Calculated properties

r2SCAN run on amorphous InGaZnO4, O atom (bonded to 2 In and 1 Ga; 3.02 Å from the defect) at an O vacancy holding one H (charge -1; as H on metal; the missing O was bonded to 2 Ga and 1 Zn; nearest metals Ga at 1.6 Å, Zn at 1.6 Å, Ga at 1.9 Å, Zn at 3.6 Å and Ga at 3.8 Å) (remark: such values missed their lab check; a learned potential made the glass; metals trap two of the electrons, and in HSE06 such forms are almost never as stable as charge +1; includes a lasting rearrangement of the glass) finished: ¹⁷O quadrupolar coupling constant C_Q = 4.27 MHz, quadrupolar asymmetry = 0.72